Simulation summary

r2SCAN predicts that Hf2NbC3 [Pnma] has an optical dielectric constant (real part, 633 nm) of 7.0 and a dielectric loss factor ε″ at 633 nm wavelength of 7.5.
r2SCAN gives CaYSn6 [P4/mmm] an optical dielectric constant (real part, 633 nm) of -27 and a dielectric loss factor ε″ at 633 nm wavelength of 24.
r2SCAN gives Ca2LaCu4Si4 [Immm] an optical dielectric constant (real part, 633 nm) of -1.3 and a dielectric loss factor ε″ at 633 nm wavelength of 11.
r2SCAN gives LaIn2S4 [Cmcm] an optical dielectric constant (real part, 633 nm) of 4.4 and a dielectric loss factor ε″ at 633 nm wavelength of 2.5.
r2SCAN predicts that Sr2Pt3GaSn4 [P-4m2] has an optical dielectric constant (real part, 633 nm) of -9.2 and a dielectric loss factor ε″ at 633 nm wavelength of 15.
r2SCAN predicts that MgPd2Zn5 [Pbam] has an optical dielectric constant (real part, 633 nm) of -9.5 and a dielectric loss factor ε″ at 633 nm wavelength of 9.6.
r2SCAN predicts that Sc3CoSn [P63/mmc] has an optical dielectric constant (real part, 633 nm) of 6.3 and a dielectric loss factor ε″ at 633 nm wavelength of 23.
r2SCAN predicts that Sc3RuAg2 [P4/mmm] has an optical dielectric constant (real part, 633 nm) of -1.0 and a dielectric loss factor ε″ at 633 nm wavelength of 15.
r2SCAN predicts that Ba2ScGeO6 [Fm-3m] has an optical dielectric constant (real part, 633 nm) of 2.2 and a dielectric loss factor ε″ at 633 nm wavelength of 0.78.
r2SCAN gives shandite Ni3Pb2S2 an optical dielectric constant (real part, 633 nm) of 5.1 and a dielectric loss factor ε″ at 633 nm wavelength of 17.
r2SCAN gives MgNbCo2 [Fm-3m] an optical dielectric constant (real part, 633 nm) of 9.6 and a dielectric loss factor ε″ at 633 nm wavelength of 31.
r2SCAN predicts that Sc2ZnSi2 [P4/mbm] has an optical dielectric constant (real part, 633 nm) of 6.0 and a dielectric loss factor ε″ at 633 nm wavelength of 18.
r²SCAN+rVV10 predicts that Hg2(H2S)(SH) [P1] has an optical dielectric constant (real part, 633 nm) of 5.6 and a dielectric loss factor ε″ at 633 nm wavelength of 1.2.
r2SCAN gives MgNiAu2 [P4/mmm] an optical dielectric constant (real part, 633 nm) of -5.2 and a dielectric loss factor ε″ at 633 nm wavelength of 22.
r2SCAN gives Ba3MgIn [Cmcm] an optical dielectric constant (real part, 633 nm) of -2.8 and a dielectric loss factor ε″ at 633 nm wavelength of 12.
r2SCAN predicts that Pd4Au4Sn [I4/mmm] has an optical dielectric constant (real part, 633 nm) of -6.3 and a dielectric loss factor ε″ at 633 nm wavelength of 16.
r2SCAN gives YMnFeB2 [I-4m2] an optical dielectric constant (real part, 633 nm) of 2.1 and a dielectric loss factor ε″ at 633 nm wavelength of 16.
r2SCAN gives IrPdZnGa [F-43m] an optical dielectric constant (real part, 633 nm) of -3.2 and a dielectric loss factor ε″ at 633 nm wavelength of 13.
r²SCAN+rVV10 gives Ho2Sb5 [P2_1/m] an optical dielectric constant (real part, 633 nm) of 5.7 and a dielectric loss factor ε″ at 633 nm wavelength of 25.
r2SCAN predicts that TiRh5P [P4/mmm] has an optical dielectric constant (real part, 633 nm) of 6.5 and a dielectric loss factor ε″ at 633 nm wavelength of 26.
r2SCAN gives Zr2Bi [Cmcm] an optical dielectric constant (real part, 633 nm) of 2.9 and a dielectric loss factor ε″ at 633 nm wavelength of 19.
r2SCAN predicts that SrRu2Si2 [Fddd] has an optical dielectric constant (real part, 633 nm) of 5.1 and a dielectric loss factor ε″ at 633 nm wavelength of 15.
r2SCAN predicts that Cs2In7Bi [P-4m2] has an optical dielectric constant (real part, 633 nm) of -2.9 and a dielectric loss factor ε″ at 633 nm wavelength of 20.
r2SCAN predicts that Ho3Ir [Pnma] has an optical dielectric constant (real part, 633 nm) of -1.2 and a dielectric loss factor ε″ at 633 nm wavelength of 18.
r2SCAN predicts that CaRhPt [Imma] has an optical dielectric constant (real part, 633 nm) of -13 and a dielectric loss factor ε″ at 633 nm wavelength of 20.
r2SCAN gives NbCoNiB2 [I-4m2] an optical dielectric constant (real part, 633 nm) of -4.8 and a dielectric loss factor ε″ at 633 nm wavelength of 25.
r2SCAN predicts that TiNb2Au [P4/mmm] has an optical dielectric constant (real part, 633 nm) of -8.3 and a dielectric loss factor ε″ at 633 nm wavelength of 24.
r2SCAN predicts that CaGaGe3 [P2_1/m] has an optical dielectric constant (real part, 633 nm) of 13 and a dielectric loss factor ε″ at 633 nm wavelength of 19.
r2SCAN predicts that ScTiAg [Cmcm] has an optical dielectric constant (real part, 633 nm) of -2.8 and a dielectric loss factor ε″ at 633 nm wavelength of 18.
r2SCAN predicts that D022 TaAl3 [I4/mmm] has an optical dielectric constant (real part, 633 nm) of 21 and a dielectric loss factor ε″ at 633 nm wavelength of 32.
r2SCAN predicts that NiRh3 [P4/mmm] has an optical dielectric constant (real part, 633 nm) of -31 and a dielectric loss factor ε″ at 633 nm wavelength of 31.
r2SCAN gives Cu5ZnGa2 [P4/mmm] an optical dielectric constant (real part, 633 nm) of -1.9 and a dielectric loss factor ε″ at 633 nm wavelength of 5.1.